DFT results

Task: estimate the HSE result for the (100) facet of tetragonal CaGa3Mg (I-4m2, #119) (film 4.2 angstroms in thickness) (remark: doubtful: it includes the strain energy of another functional's geometry).
Answer: surface energy per unit area 0.84 J m-2

Task: estimate the rev-vdW-DF2 result for the (001) facet of monoclinic Nb4S2Se2Ta (C2/m, #12) (film 20.8 angstroms in thickness) (remark: doubtful: it includes the strain energy of another functional's geometry).
Answer: surface energy per unit area 0.92 J m-2

Task: estimate the vdW-DF-cx result for the (001) facet of tetragonal AuCuIn (I4/mmm, #139) (film 6.8 angstroms in thickness) (remark: doubtful: it includes the strain energy of another functional's geometry).
Answer: surface energy per unit area 1.07 J m-2

Task: estimate the GGA-PBEsol result for the (10-11) facet of rhombohedral AuIn4Ni2 (R-3m, #166) (film 10.7 angstroms in thickness).
Answer: surface energy per unit area 0.91 J m-2

Task: estimate the r²SCAN result for the (11-20) facet of trigonal Br6GeScTl (P312, #149) (film 3.5 angstroms in thickness).
Answer: surface energy per unit area 0.16 J m-2

Task: estimate the HSEsol result for the (101) facet of tetragonal Mo3Ta2V (P4/mmm, #123) (film 9.0 angstroms in thickness) (remark: doubtful: it includes the strain energy of another functional's geometry).
Answer: surface energy per unit area 3.49 J m-2

As measured, Na (bcc, Im-3m) has a mean surface energy of 0.273 J/m² (polycrystal, ultrasonic measurement).
Task: estimate the HSE result for the (111) facet of bcc Na (film 14.5 angstroms in thickness) (remark: doubtful: it includes the strain energy of another functional's geometry).
Answer: surface energy per unit area 0.28 J m-2

Task: estimate the HISS result for the (010) facet of orthorhombic Mo2TaW (Imm2, #44) (film 6.7 angstroms in thickness) (remark: doubtful: it includes the strain energy of another functional's geometry).
Answer: surface energy per unit area 3.74 J m-2

Task: estimate the AM05 result for the (100) facet of tetragonal ScSiY (I4/mmm, #139) (film 8.3 angstroms in thickness) (remark: doubtful: it includes the strain energy of another functional's geometry).
Answer: surface energy per unit area 1.50 J m-2

Q: What does PET-OMAD-S (machine-learned potential) give for the (101) surface of Ca2MgCu4 (I4/mcm) (9.0 Å film)?
A: The surface energy per unit area is 0.91 J m-2.

Task: estimate the DFT-LDA result for the (11-20) facet of hexagonal AsCuSr (P63/mmc, #194) (film 4.2 angstroms in thickness) (remark: doubtful: it includes the strain energy of another functional's geometry).
Answer: surface energy per unit area 0.99 J m-2

Task: estimate the DFT-LDA result for the (100) surface of Y2Pd2Au (P4/mbm) (7.4 Å film) (remark: doubtful: it includes the strain energy of another functional's geometry).
Answer: surface energy per unit area 1.54 J m-2

Task: estimate the MACE-MPA-0 (machine-learned potential) result for the (100) surface of Zr2AgAl (I4/mmm) (6.4 Å film).
Answer: surface energy per unit area 1.53 J m-2

Task: estimate the AM05 result for the (10-10) facet of trigonal Cd2MgS6Zn3 (P31m, #157) (film 17.6 angstroms in thickness) (remark: doubtful: it includes the strain energy of another functional's geometry).
Answer: surface energy per unit area 0.36 J m-2

Q: What does HSE03 give for the (10-10) facet of trigonal Co2Fe7 (P-3m1, #164) (film 13.7 angstroms in thickness) (remark: doubtful: it includes the strain energy of another functional's geometry)?
A: The surface energy per unit area is 2.37 J m-2.

Task: estimate the GGA-PBEsol result for the (001) facet of orthorhombic CrEuO3 (film 8.0 angstroms in thickness) (remark: not the ground state; doubtful: a label or description may not fit the structure that was computed).
Answer: surface energy per unit area 1.28 J m-2

Task: estimate the r²SCAN result for the (100) facet of tetragonal MoTi4 (I4/m, #87) (film 10.7 angstroms in thickness).
Answer: surface energy per unit area 2.44 J m-2

Task: estimate the EAM (force field) result for the (110) surface of WCo2Al (P4/mmm) (7.6 Å film).
Answer: surface energy per unit area 1.95 J m-2

Task: estimate the GGA-PBEsol result for the (11-20) facet of rhombohedral KScSe2 (R3m, #160) (film 5.9 angstroms in thickness).
Answer: surface energy per unit area 0.61 J m-2

Task: estimate the GGA-PBEsol result for the (11-20) surface of CaHSBr (P63mc) (6.5 Å film).
Answer: surface energy per unit area 0.35 J m-2

Task: estimate the HSE result for the (010) facet of orthorhombic Cd3S2Se2Zn (Amm2, #38) (film 5.3 angstroms in thickness) (remark: doubtful: it includes the strain energy of another functional's geometry).
Answer: surface energy per unit area 0.42 J m-2

Task: estimate the r²SCAN result for the (101) facet of tetragonal AuIn4Rh (P4/mmm, #123) (film 11.1 angstroms in thickness).
Answer: surface energy per unit area 0.82 J m-2

Task: estimate the r²SCAN+D4 result for the (11-20) facet of trigonal Ac2S2Te (P-3m1, #164) (film 7.3 angstroms in thickness).
Answer: surface energy per unit area 0.81 J m-2

Q: What does GGA-PBEsol give for the (100) surface of RhAu3Cu4 (C2/m) (6.0 Å film)?
A: The surface energy per unit area is 1.72 J m-2.

Q: What does PET-OMat-S (machine-learned potential) give for the (110) facet of orthorhombic BCo (Pnma, #62) (film 7.8 angstroms in thickness)?
A: The surface energy per unit area is 2.61 J m-2.

Task: estimate the GGA-PBEsol result for the (101) facet of tetragonal Co2Se2Tl (I4/mmm, #139) (film 10.9 angstroms in thickness).
Answer: surface energy per unit area 0.66 J m-2

Q: What does N12 give for the (110) facet of tetragonal CuHf4Pd (P4/mmm, #123) (film 4.5 angstroms in thickness) (remark: doubtful: it includes the strain energy of another functional's geometry)?
A: The surface energy per unit area is 2.01 J m-2.

Task: estimate the SG4 result for the (10-11) surface of BaCu4P2 (R-3m) (3.4 Å film) (remark: doubtful: it includes the strain energy of another functional's geometry).
Answer: surface energy per unit area 1.22 J m-2

Task: estimate the PET-OMAD-S (machine-learned potential) result for the (10-10) facet of trigonal F6Tl2Zr (P-3m1, #164) (film 10.5 angstroms in thickness).
Answer: surface energy per unit area 0.11 J m-2

Task: estimate the LAK result for the (110) facet of triclinic Pb7S5Se2 (P-1, #2) (film 8.2 angstroms in thickness) (remark: doubtful: it includes the strain energy of another functional's geometry).
Answer: surface energy per unit area 0.35 J m-2

Task: estimate the PET-OMat-S (machine-learned potential) result for the (010) surface of Ga2Al3AsSb4 (Cm) (4.3 Å film).
Answer: surface energy per unit area 0.43 J m-2

Q: What does r²SCAN give for the (001) surface of Ru5Ir6Co (Immm) (11.3 Å film)?
A: The surface energy per unit area is 3.26 J m-2.